Calculated properties

1. LaAgIn5 [P4/mmm]: HSE DOS near EF (about ±0.4 eV) 0.375 states/eV per atom
2. orthorhombic AuHfIn [Cmcm], Zn_{Au}, site fraction 1/10: SOGGA11 DOS near EF (about ±0.4 eV) 0.367 states/eV per atom